First-principles data

HfIr2Cu (space group P4/mmm) by MACE-MPA-0 (machine-learned potential) => cell volume per atom 15.0 A^3/atom
Mg2HgZn2Te5 (space group R3m) by HSE06 hybrid DFT => calculated E_g (direct) 1.469 eV
FeMnNb4Ta4 (space group Cmmm) by DFT-LDA => density of states N(E) averaged over approximately E_F ± 0.4 eV 0.889 states/eV per atom
GaLu3SiGe3O14 (space group C2/m) by r2SCAN meta-GGA => density ρ 7.874 g/cm3, average distance from each atom to its closest neighbor 1.887 Å, a 11.70 Å, b 6.912 Å, length of lattice vector c 6.755 Å, conventional unit-cell parameter β 124.7 deg
SnGe6Pb (space group R3m) by HSE06 hybrid DFT => calculated energy band gap 0.00 eV
Ir2CoScB2 (space group Cccm) by LAK => density of states N(E) averaged over approximately E_F ± 0.4 eV 0.380 states/eV per atom
Sn2Cd2Mg2Se5S (space group Cm) by DFT (PBEsol) (remark: doubtful: the gap is so narrow that the bands may be crossed or inverted) => calculated energy band gap 0.09 eV
CaSr3BaO5 (space group Cm) by r2SCAN meta-GGA (remark: doubtful: the cell and its end members may not have kept one structure) => ΔH_mix relative to Sr4CaO5 (I4/m) and Ba4CaO5 (I4/m) 19.36 meV/atom
AlB4N5 (space group R3m), +0.5% biaxial strain in the (0001) plane by DFT (PBEsol) => lowest zone-center optical phonon frequency (negative if imaginary) 174.0 cm^-1, directionally averaged lattice thermal conductivity κ_L at room temperature 189.7 W/mK, 300 K lattice thermal conductivity (LTC) transverse to the c axis 248.1 W/mK, mean phonon thermal conductivity κ_ph at room temperature, excluding phonon-isotope scattering 228.6 W/mK
Ag2CdSiSe4 (space group I-42m), -0.5% uniaxial strain along [001] by MS2 => calculated energy band gap 0.68 eV
AgNi5 (space group P4/mmm) by DFT (PBEsol) => single-crystal elastic constant C13 166.9 GPa, single-crystal elastic constant C33 244.1 GPa, single-crystal elastic constant C44 110.1 GPa, maximum spin magnetic moment on a single atom 0.686 Bohr magnetons, Hill-averaged Poisson ratio 0.320, polycrystalline longitudinal sound velocity 5.620 km s⁻¹
BeZn3S2Se2 (space group Cmm2) by r2SCAN meta-GGA => longest Be bond length in the first coordination shell 2.261 Å